* α-aluminum(III) oxide, N on the O site next to C on the Al site (NO–CAl), charge +1, spin 1/2, about C1 symmetry, nucleus: Al with 5 O at 1.84 to 1.97 Å and 1 N at 2.05 Å, 2.05 Å from the atom with the most spin: r2SCAN on HSE06 geometries (remark: this charge is never the stable one) quadrupole coupling eQVzz/h of ²⁷Al 3.89 MHz, net spin on the atom (in its Voronoi cell) 0.000 electrons